hexagonal ZnS, (0001) in-plane biaxial strain of +0.75% by Stillinger-Weber (force field) -> elastic strain energy 0.622 meV atom⁻¹, average of the two in-plane principal stresses (tension taken as positive) 0.681 GPa
SnGeSi4 (I-4m2), +3% biaxial strain in the (001) plane by PET-OMAD-S (machine-learned potential) -> elastic strain energy 12.99 meV atom⁻¹, average of the two in-plane principal stresses (tension taken as positive) 3.016 GPa
SrAlGeH (P3m1), (0001) in-plane biaxial strain of -1% by SevenNet-0 (machine-learned potential) -> elastic strain energy 1.027 meV atom⁻¹, average of the two in-plane principal stresses (tension taken as positive) -0.827 GPa
beta-cristobalite SiO2 (I-42d), (110) in-plane biaxial strain of -3% by r2SCAN -> elastic strain energy 8.646 meV atom⁻¹, average of the two in-plane principal stresses (tension taken as positive) -2.783 GPa
hcp Mg, (0001) in-plane biaxial strain of +1.5% by PBE (remark: doubtful) -> elastic strain energy 2.596 meV atom⁻¹
GaAlN2 (P3m1), -2.4% biaxial strain in the (0001) plane by PET-OMat-S (machine-learned potential) -> elastic strain energy 18.39 meV atom⁻¹, average of the two in-plane principal stresses (tension taken as positive) -11.37 GPa
cubic Na2S, (001) in-plane biaxial strain of +1% by rVV10 -> elastic strain energy 0.548 meV atom⁻¹, average of the two in-plane principal stresses (tension taken as positive) 0.616 GPa
B2NAs (P-4m2), (100) in-plane biaxial strain of -1% by revTPSS -> elastic strain energy 3.128 meV atom⁻¹, average of the two in-plane principal stresses (tension taken as positive) -5.161 GPa
zinc-blende InP (F-43m), +2% biaxial strain in the (111) plane by Vashishta (force field) -> elastic strain energy 7.960 meV atom⁻¹, average of the two in-plane principal stresses (tension taken as positive) 2.453 GPa
MgO (Fm-3m), biaxially strained by +2.4% in the (001) plane, cell otherwise fixed by PBEsol -> elastic strain energy 11.71 meV atom⁻¹, average of the two in-plane principal stresses (tension taken as positive) 7.867 GPa
CdAs2 (I4_122), biaxially strained by -2.4% in the (001) plane, cell otherwise fixed by PET-OMat-S (machine-learned potential) -> elastic strain energy 6.546 meV atom⁻¹, average of the two in-plane principal stresses (tension taken as positive) -1.772 GPa
ordered Sc0.5In0.5N (P4/mmm), applied [001]–[110] shear of +3.6% by LDA -> elastic strain energy 6.299 meV atom⁻¹, shear stress τ 4.798 GPa
ordered Sc0.5Al0.5N (P4/nmm), (001) in-plane biaxial strain of +0.8% by RPBE -> elastic strain energy 1.280 meV atom⁻¹, average of the two in-plane principal stresses (tension taken as positive) 2.618 GPa
ceria (CeO2) (Fm-3m), -1.5% biaxial strain in the (001) plane by r2SCAN -> elastic strain energy 8.566 meV atom⁻¹, average of the two in-plane principal stresses (tension taken as positive) -6.358 GPa
PbTiO3 (P4mm), biaxially strained by +2.25% in the (001) plane, cell otherwise fixed by PBEsol -> elastic strain energy 12.62 meV atom⁻¹, average of the two in-plane principal stresses (tension taken as positive) 6.966 GPa
2H-SiC (P6_3mc), biaxially strained by +3% in the (0001) plane, cell otherwise fixed by GFN1-xTB (tight binding) -> elastic strain energy 30.82 meV atom⁻¹, average of the two in-plane principal stresses (tension taken as positive) 13.65 GPa
wurtzite Si0.5Ge0.5, (0001) in-plane biaxial strain of +1.2% by PBE -> elastic strain energy 3.665 meV atom⁻¹, average of the two in-plane principal stresses (tension taken as positive) 2.165 GPa
zinc blende AlP, uniaxially strained by +1.6% along [001] by GFN1-xTB (tight binding) -> elastic strain energy 1.176 meV atom⁻¹, uniaxial stress (+ tensile, − compressive) 1.095 GPa
fluorite-type SrCl2 (Fm-3m), uniaxially strained by -3% along [111] by PBE -> elastic strain energy 1.861 meV atom⁻¹, uniaxial stress (+ tensile, − compressive) -0.764 GPa
ordered Ge0.5Si0.5C (R3m), (0001) in-plane biaxial strain of +2% by PBEsol -> elastic strain energy 13.27 meV atom⁻¹, average of the two in-plane principal stresses (tension taken as positive) 9.027 GPa
InBN2 (P-4m2), biaxially strained by -3% in the (001) plane, cell otherwise fixed by PBEsol -> elastic strain energy 28.93 meV atom⁻¹, average of the two in-plane principal stresses (tension taken as positive) -16.28 GPa
ordered Cd0.5Zn0.5Se (P-4m2), uniaxially strained by -1% along [001] by PET-OMAD-S (machine-learned potential) -> elastic strain energy 0.275 meV atom⁻¹, uniaxial stress (+ tensile, − compressive) -0.352 GPa
zinc blende BeSe, uniaxially strained by +2.4% along [110] by MACE-MPA-0 (machine-learned potential) -> elastic strain energy 3.783 meV atom⁻¹, uniaxial stress (+ tensile, − compressive) 2.802 GPa
zinc blende BP (F-43m), uniaxially strained by -1% along [111] by revPBE -> elastic strain energy 1.498 meV atom⁻¹, uniaxial stress (+ tensile, − compressive) -4.083 GPa
Ruddlesden-Popper Sr2TiO4 (I4/mmm), (001) in-plane biaxial strain of -2% by PET-MAD-S 1.6 (machine-learned potential) -> elastic strain energy 10.02 meV atom⁻¹, average of the two in-plane principal stresses (tension taken as positive) -6.177 GPa
LiF (Fm-3m), uniaxially strained by +3% along [001] by r2SCAN -> elastic strain energy 2.015 meV atom⁻¹, uniaxial stress (+ tensile, − compressive) 3.292 GPa
rock salt BaSe, uniaxially strained by -2% along [111] by PET-OMat-S (machine-learned potential) -> elastic strain energy 1.855 meV atom⁻¹, uniaxial stress (+ tensile, − compressive) -0.770 GPa
BN (F-43m), (001) in-plane biaxial strain of +1.5% by GFN1-xTB (tight binding) -> elastic strain energy 6.789 meV atom⁻¹, average of the two in-plane principal stresses (tension taken as positive) 12.05 GPa
bcc Mo, (001) in-plane biaxial strain of +0.8% by spline MEAM (force field) -> elastic strain energy 2.963 meV atom⁻¹, average of the two in-plane principal stresses (tension taken as positive) 3.716 GPa
zinc blende CdS, (001) in-plane biaxial strain of +1.5% by PBEsol -> elastic strain energy 1.466 meV atom⁻¹, average of the two in-plane principal stresses (tension taken as positive) 0.686 GPa
HfSiC2 (P3m1), (0001) in-plane biaxial strain of -0.8% by SevenNet-l3i5+D3(BJ) (machine-learned potential) -> elastic strain energy 0.894 meV atom⁻¹, average of the two in-plane principal stresses (tension taken as positive) -1.404 GPa
ordered Ge0.25Si0.75 (P-4m2), biaxially strained by -2.4% in the (001) plane, cell otherwise fixed by GFN1-xTB (tight binding) -> elastic strain energy 16.11 meV atom⁻¹, average of the two in-plane principal stresses (tension taken as positive) -5.085 GPa